DFT results

According to hybrid DFT (HSE06), BaGeSi$_3$O$_9$ (P$\bar{6}$c2, No. 188) has a theoretical band gap of 5.99 eV.

At the DFT (r2SCAN) level, Rb$_2$SiTe$_5$ (I4/mcm, No. 140) shows a net magnetic moment of 0.00 μB per atom.

According to DFT (r2SCAN), the (201) facet of Ti(CO$_3$)$_2$ (Pa$\bar{3}$, No. 205) (remark: perhaps lowered by a distortion) has a surface energy of 0.84 J/m².

According to DFT (r2SCAN), Ti$_3$ON (R3c, No. 161) has a volume of 11.1 Å³ per atom.